Computed values

Q: What does r2SCAN+rVV10 give for bromophenylboronic acid (P1̄)?
A: The B/G is 1.96, the speed of sound (longitudinal) is 3.21 km/s, the transverse acoustic velocity is 1.77 km/s, the average speed of sound is 1.97 km/s, the θ_D is 265 K and the minimum lattice contribution to the thermal conductivity is 0.77 W/m-K.

Task: estimate the r²SCAN result for the yttrium magnesium rhodium silicide Y₂MgRh₄Si₃ (P4̄m2) (remark: metallic, and in good metals electrons carry most of the heat).
Answer: B/G 3.60, speed of sound (longitudinal) 5.45 km/s, transverse acoustic velocity 2.45 km/s, average speed of sound 2.77 km/s, θ_D 321 K and minimum lattice contribution to the thermal conductivity 0.88 W/m-K

Q: What does r²SCAN give for CsLaP₄O₁₂ (P2₁)?
A: The B/G is 1.85, the speed of sound (longitudinal) is 4.89 km/s, the transverse acoustic velocity is 2.74 km/s, the average speed of sound is 3.05 km/s, the θ_D is 357 K and the minimum lattice contribution to the thermal conductivity is 0.89 W/m-K.

Q: What does r²SCAN give for intermetallic Ga₇Al₃ (P1̄) (remark: metallic, and in good metals electrons carry most of the heat)?
A: The B/G is 3.46, the speed of sound (longitudinal) is 4.08 km/s, the transverse acoustic velocity is 1.86 km/s, the average speed of sound is 2.10 km/s, the θ_D is 240 K and the minimum lattice contribution to the thermal conductivity is 0.64 W/m-K.

Q: What does r2SCAN+rVV10 give for Ba3SnS4 (Pmm2)?
A: The B/G is 2.40, the speed of sound (longitudinal) is 3.66 km/s, the transverse acoustic velocity is 1.89 km/s, the average speed of sound is 2.12 km/s, the θ_D is 201 K and the minimum lattice contribution to the thermal conductivity is 0.42 W/m-K.

Task: estimate the r²SCAN result for Mg2NiIr (Fm-3m) (remark: metallic, and in good metals electrons carry most of the heat).
Answer: B/G 2.01, speed of sound (longitudinal) 4.94 km/s, transverse acoustic velocity 2.70 km/s, average speed of sound 3.01 km/s, θ_D 370 K and minimum lattice contribution to the thermal conductivity 0.98 W/m-K

Task: estimate the r²SCAN result for Ba2Mn2P2N (C2/m) (remark: metallic, and in good metals electrons carry most of the heat).
Answer: B/G 1.53, speed of sound (longitudinal) 4.49 km/s, transverse acoustic velocity 2.66 km/s, average speed of sound 2.94 km/s, θ_D 316 K and minimum lattice contribution to the thermal conductivity 0.71 W/m-K

Task: estimate the r2SCAN+U result for CaLaFeSnO6 (Pc).
Answer: B/G 2.10, speed of sound (longitudinal) 6.83 km/s, transverse acoustic velocity 3.68 km/s, average speed of sound 4.11 km/s, θ_D 528 K and minimum lattice contribution to the thermal conductivity 1.5 W/m-K

Q: What does r²SCAN give for Hf₂Ni₂Ir₂ZnAl (P4̄m2) (remark: metallic, and in good metals electrons carry most of the heat)?
A: The B/G is 4.93, the speed of sound (longitudinal) is 4.34 km/s, the transverse acoustic velocity is 1.73 km/s, the average speed of sound is 1.96 km/s, the θ_D is 238 K and the minimum lattice contribution to the thermal conductivity is 0.72 W/m-K.

Q: What does r²SCAN give for Ti10CuSn6 (P-31m) (remark: metallic, and in good metals electrons carry most of the heat)?
A: The B/G is 2.48, the speed of sound (longitudinal) is 5.10 km/s, the transverse acoustic velocity is 2.61 km/s, the average speed of sound is 2.93 km/s, the θ_D is 329 K and the minimum lattice contribution to the thermal conductivity is 0.82 W/m-K.

Q: What does r²SCAN give for intermetallic SrZnIn₃ (I4mm) (remark: metallic, and in good metals electrons carry most of the heat)?
A: The B/G is 1.64, the speed of sound (longitudinal) is 3.65 km/s, the transverse acoustic velocity is 2.12 km/s, the average speed of sound is 2.35 km/s, the θ_D is 236 K and the minimum lattice contribution to the thermal conductivity is 0.50 W/m-K.

Task: estimate the r2SCAN+U result for LiTiSi₂O₆ (C2/c).
Answer: B/G 1.90, speed of sound (longitudinal) 8.06 km/s, transverse acoustic velocity 4.49 km/s, average speed of sound 5.00 km/s, θ_D 675 K and minimum lattice contribution to the thermal conductivity 2.0 W/m-K

Task: estimate the r2SCAN+rVV10 result for SnH₆C₂OSF₂ (P1̄).
Answer: B/G 1.66, speed of sound (longitudinal) 2.95 km/s, transverse acoustic velocity 1.70 km/s, average speed of sound 1.89 km/s, θ_D 250 K and minimum lattice contribution to the thermal conductivity 0.70 W/m-K

Task: estimate the r2SCAN+rVV10 result for La₆Mg₂ON (Fm3̄m) (remark: metallic, and in good metals electrons carry most of the heat).
Answer: B/G 1.64, speed of sound (longitudinal) 4.39 km/s, transverse acoustic velocity 2.54 km/s, average speed of sound 2.82 km/s, θ_D 280 K and minimum lattice contribution to the thermal conductivity 0.59 W/m-K

Q: What does r²SCAN give for intermetallic Sc₆Ir₅Cu (Immm) (remark: metallic, and in good metals electrons carry most of the heat)?
A: The B/G is 2.63, the speed of sound (longitudinal) is 4.77 km/s, the transverse acoustic velocity is 2.40 km/s, the average speed of sound is 2.69 km/s, the θ_D is 314 K and the minimum lattice contribution to the thermal conductivity is 0.82 W/m-K.

Task: estimate the r²SCAN result for Ti3VRh12 (P4/mmm) (remark: metallic, and in good metals electrons carry most of the heat).
Answer: B/G 1.75, speed of sound (longitudinal) 6.52 km/s, transverse acoustic velocity 3.71 km/s, average speed of sound 4.13 km/s, θ_D 512 K and minimum lattice contribution to the thermal conductivity 1.3 W/m-K

Q: What does r²SCAN give for KAu(IO₃)₄ (P1)?
A: The B/G is 1.34, the speed of sound (longitudinal) is 2.78 km/s, the transverse acoustic velocity is 1.70 km/s, the average speed of sound is 1.88 km/s, the θ_D is 219 K and the minimum lattice contribution to the thermal conductivity is 0.53 W/m-K.

Q: What does r²SCAN give for RbCdB₃O₆ (C2/c)?
A: The B/G is 3.30, the speed of sound (longitudinal) is 4.18 km/s, the transverse acoustic velocity is 1.94 km/s, the average speed of sound is 2.19 km/s, the θ_D is 273 K and the minimum lattice contribution to the thermal conductivity is 0.79 W/m-K.

Q: What does r²SCAN give for SnO(SO₄) (C2/c)?
A: The B/G is 2.08, the speed of sound (longitudinal) is 5.15 km/s, the transverse acoustic velocity is 2.79 km/s, the average speed of sound is 3.11 km/s, the θ_D is 392 K and the minimum lattice contribution to the thermal conductivity is 1.1 W/m-K.

Q: What does r2SCAN+rVV10 give for the thallium samarium selenide TlSmSe₂ (R3̄m)?
A: The B/G is 1.73, the speed of sound (longitudinal) is 3.30 km/s, the transverse acoustic velocity is 1.89 km/s, the average speed of sound is 2.10 km/s, the θ_D is 202 K and the minimum lattice contribution to the thermal conductivity is 0.41 W/m-K.

Task: estimate the r²SCAN result for YScTeS (R3m) (remark: metallic, and in good metals electrons carry most of the heat).
Answer: B/G 1.61, speed of sound (longitudinal) 5.30 km/s, transverse acoustic velocity 3.09 km/s, average speed of sound 3.43 km/s, θ_D 358 K and minimum lattice contribution to the thermal conductivity 0.79 W/m-K

Q: What does r2SCAN+rVV10 give for the cesium silver vanadium sulfide Cs₂AgVS₄ (Fddd)?
A: The B/G is 2.87, the speed of sound (longitudinal) is 2.79 km/s, the transverse acoustic velocity is 1.36 km/s, the average speed of sound is 1.53 km/s, the θ_D is 146 K and the minimum lattice contribution to the thermal conductivity is 0.32 W/m-K.

Q: What does r2SCAN+rVV10 give for C5H10ClN3 (P21/c)?
A: The B/G is 2.65, the speed of sound (longitudinal) is 4.13 km/s, the transverse acoustic velocity is 2.07 km/s, the average speed of sound is 2.32 km/s, the θ_D is 330 K and the minimum lattice contribution to the thermal conductivity is 1.0 W/m-K.

Q: What does r²SCAN give for Rb₂Ga₂Sb₂O₇ (P3̄m1)?
A: The B/G is 2.22, the speed of sound (longitudinal) is 4.15 km/s, the transverse acoustic velocity is 2.20 km/s, the average speed of sound is 2.46 km/s, the θ_D is 274 K and the minimum lattice contribution to the thermal conductivity is 0.67 W/m-K.

Q: What does r2SCAN+rVV10 give for Sb4Te2S (R-3m) (remark: metallic, and in good metals electrons carry most of the heat)?
A: The B/G is 1.57, the speed of sound (longitudinal) is 3.10 km/s, the transverse acoustic velocity is 1.82 km/s, the average speed of sound is 2.02 km/s, the θ_D is 192 K and the minimum lattice contribution to the thermal conductivity is 0.38 W/m-K.

Task: estimate the r2SCAN+rVV10 result for NaVO2(IO3)2·H2O (P21).
Answer: B/G 1.71, speed of sound (longitudinal) 3.79 km/s, transverse acoustic velocity 2.18 km/s, average speed of sound 2.42 km/s, θ_D 308 K and minimum lattice contribution to the thermal conductivity 0.83 W/m-K

Q: What does r²SCAN give for the calcium gold oxide CaAu₂O₄ (I4₁/a)?
A: The B/G is 2.15, the speed of sound (longitudinal) is 4.51 km/s, the transverse acoustic velocity is 2.42 km/s, the average speed of sound is 2.70 km/s, the θ_D is 342 K and the minimum lattice contribution to the thermal conductivity is 0.94 W/m-K.

Task: estimate the r2SCAN+U result for the silver cobalt fluoride AgCoF₅ (C2/c).
Answer: B/G 1.70, speed of sound (longitudinal) 3.69 km/s, transverse acoustic velocity 2.12 km/s, average speed of sound 2.35 km/s, θ_D 293 K and minimum lattice contribution to the thermal conductivity 0.77 W/m-K

Task: estimate the r²SCAN result for intermetallic MoPd₆Cu (P4/mmm) (remark: metallic, and in good metals electrons carry most of the heat).
Answer: B/G 2.56, speed of sound (longitudinal) 5.17 km/s, transverse acoustic velocity 2.62 km/s, average speed of sound 2.94 km/s, θ_D 358 K and minimum lattice contribution to the thermal conductivity 0.97 W/m-K

Task: estimate the r²SCAN result for intermetallic CoIr₂ (C2/m) (remark: metallic, and in good metals electrons carry most of the heat).
Answer: B/G 2.09, speed of sound (longitudinal) 5.20 km/s, transverse acoustic velocity 2.81 km/s, average speed of sound 3.14 km/s, θ_D 395 K and minimum lattice contribution to the thermal conductivity 1.1 W/m-K

Q: What does r²SCAN give for Sc5Sb4As (I4/mmm) (remark: metallic, and in good metals electrons carry most of the heat)?
A: The B/G is 1.68, the speed of sound (longitudinal) is 4.95 km/s, the transverse acoustic velocity is 2.85 km/s, the average speed of sound is 3.16 km/s, the θ_D is 324 K and the minimum lattice contribution to the thermal conductivity is 0.70 W/m-K.

Task: estimate the r²SCAN result for intermetallic WFe₂Pt (I4̄m2) (remark: metallic, and in good metals electrons carry most of the heat).
Answer: B/G 2.76, speed of sound (longitudinal) 4.82 km/s, transverse acoustic velocity 2.38 km/s, average speed of sound 2.67 km/s, θ_D 334 K and minimum lattice contribution to the thermal conductivity 0.94 W/m-K